Computed values

[DFT (r2SCAN)] SrNb2O4 (No. 57), neutral Nb-site vacancy, 4d site (0.16, 0.75, 0.25), under Nb-rich conditions: formation energy = 3.69 eV
[r2SCAN with HSE06 band edges] LiNbO3-type ZnSnO3, Zn on the Sn site (remark: further charges may be stable): (-/2-) defect level above the top of the valence band = 1.60 eV, (-/2-) defect level below the bottom of the conduction band = 1.54 eV
[DFT (r2SCAN)] BaPdSn3(001) surface (No. 107), top layer a half-occupied layer of Ba, then Pd: work function Φ = 1.72 eV
[DFT (r2SCAN)] La5Ag4Zn(001) surface (No. 123), top layer La, then Ag, La, Ag, La and Ag and, on the other side, top layer Ag, then La and Zn: average surface energy of the two slab faces = 1.07 J/m², mean surface stress (fxx + fyy)/2 (tension positive) = 0.8 N/m